DFT results

a single F adatom on Os(0001) was studied in r2SCAN+rVV10, where its shortest distance to an Os atom at the transition state of the lowest-barrier hop equals 2.05 Å, its saddle-point height over the outermost atom of the clean surface, lowest-energy hopping path equals 1.80 Å, its Bader charge in the transition state (TS) of the easiest hop equals -0.65 e and its abs(ms) of the adatom from Hirshfeld partitioning, saddle point of the lowest-barrier hop equals 0.00 Bohr magnetons.